Computed values

A copper-on-zirconium substitution in m-ZrO2 (charge +1, spin 1, about C1 symmetry, nucleus: Zr with 7 O at 2.04 to 2.36 Å, 2.36 Å from the atom with the most spin) was studied in PBEsol on HSE06 geometries (remark: not checked against measurements; a lower, rearranged state exists), where its quadrupolar coupling constant of ⁹¹Zr equals -30.5 MHz.